bare W(110) surface, reaction Hf(OiPr)4 → C12H27HfO4* + H* (by C-H scission; Hf(OiPr)4 = tetraisopropoxohafnium) at a full inhibitor layer of butanethiol (bound by BuSH → C4H9S* + ½ H2; 6.1 per nm²), less one molecule per cell,, slab cell with a surface area of 1.48 nm² / r2SCAN+rVV10 (remark: not checked against measurements; the reference layer relaxed to a lower form) / apparent activation energy relative to the separated reactants 0.64 eV / ΔE‡ (from the adsorbed state) 1.39 eV / ΔE‡ shift of the TS level by the inhibitor (inhibited − uninhibited, best site on each) 3.99 eV / ΔE_rxn (separated reactants → adsorbed products) 0.11 eV
bare Ru(0001) surface, reaction Ru(EtCp)2 → C14H17Ru* + H* (by C-H scission; Ru(EtCp)2 = bis(ethylcyclopentadienyl)ruthenium) at a full inhibitor layer of FC6H4NH2 (bound by FC6H4NH2 → C6H5NF* + ½ H2; 2.5 per nm²), slab cell with a surface area of 1.57 nm² / optB88-vdW//r2SCAN+rVV10 (remark: not checked against measurements) / apparent activation energy relative to the separated reactants 0.47 eV / ΔE‡ (from the adsorbed state) 1.48 eV / ΔE‡ shift of the TS level by the inhibitor (inhibited − uninhibited, best site on each) 2.14 eV / ΔE_rxn (separated reactants → adsorbed products) -0.28 eV